Computed values

LDA+U gives rutile VO2 (spin polarisation off) (remark: doubtful: it includes the strain energy of another functional's geometry) an energy relative to the ferromagnetic start of 338.8 meV per V atom.